Calculations on SnC in P3m1 (+1.6% (0001) biaxial strain) with r²SCAN yield a lattice constant a of 3.624 Å, a lattice parameter c of 29.00 Å, a mass per unit volume of 6.580 g cm⁻³, an average distance from each atom to its closest neighbor of 2.193 Å, a distance from tin to the closest atom in its first coordination shell of 2.190 Å and a first-shell Sn bond distance (max.) of 2.210 Å.
With HSE06, we obtain for K2Li2PtO4 in C2/m (+1% uniaxial strain parallel to [001]) a lattice constant a of 11.79 Å, a lattice constant b of 3.230 Å, a lattice parameter c of 6.068 Å, a mass per unit volume of 5.354 g cm⁻³, an average distance from each atom to its closest neighbor of 2.071 Å and a distance from oxygen to the closest atom in its first coordination shell of 1.836 Å.
With HSE06, we obtain for Ba2LaTaO6 in C2/m a lattice constant a of 10.51 Å, a lattice constant b of 6.088 Å, a lattice parameter c of 6.149 Å, a mass per unit volume of 7.125 g cm⁻³, an average distance from each atom to its closest neighbor of 2.176 Å and a lattice parameter β (conventional cell) of 125.1 degrees.
With r²SCAN, we obtain for TaNb2N3 in Cm a lattice constant a of 7.696 Å, a lattice constant b of 2.947 Å, a lattice parameter c of 5.862 Å, a mass per unit volume of 10.44 g cm⁻³, an average distance from each atom to its closest neighbor of 2.220 Å and a lattice parameter β (conventional cell) of 102.1 degrees.